First-principles data

Compound  Space group  Functional  Mean atomic volume [Å³/atom]
CuMg7O8  R-3m  PBEsol  9.3